| Crystal | Symmetry | Theory | Result |
|---|---|---|---|
| Mg3Zn | Cmcm | DFT-r2SCAN | principal EFG component V_zz at the Zn site -3.47 ×10²¹ V/m²; Zn quadrupolar asymmetry parameter η_Q 0.76; size of the Zn NMR quadrupolar coupling C_Q 10.2 MHz; highest Zn NQR frequency 2.81 MHz |
| In₄NiLa | Pmma | DFT-r2SCAN | average Bader volume per La atom 25.0 Å^3; average Bader volume per Ni atom 16.4 Å^3; average Bader volume per In atom 24.4 Å^3 |
| Ca2MgGa2 | C2/m | DFT-r2SCAN | average Bader volume per Ca atom 16.4 Å^3; average Bader volume per Mg atom 10.0 Å^3; average Bader volume per Ga atom 41.9 Å^3 |
| ZrFeNiSi2 | I-4m2 | DFT-r2SCAN | calculated band gap 0.00 eV |
| Y2Fe4Co13 | R3m | DFT-r2SCAN | Y-4d N(E_F) per eV per Y atom 0.47; Fe-3d N(E_F) per eV per Fe atom 0.37; Co-3d N(E_F) per eV per Co atom 0.78 |
| Zn₆RhMgSr₂ | R-3m | DFT-r2SCAN | closest Rh–Zn contact distance 2.44 Å; closest Mg–Rh contact distance 2.58 Å; closest Sr–Zn contact distance 3.30 Å |
| MoBi₆O₁₂ | R-3 | DFT-r2SCAN | pressure derivative of the band gap -48.2 meV/GPa; calculated ∂E_g/∂(ln V) 3.25 eV; calculated dE_g^dir/d ln V 3.27 eV; bulk modulus 67.4 GPa |
| RuNa₃KO₅ | C2/m | DFT-r2SCAN | electron mass parallel to the a-axis 12 m₀; m_e*[010] 19 m₀ |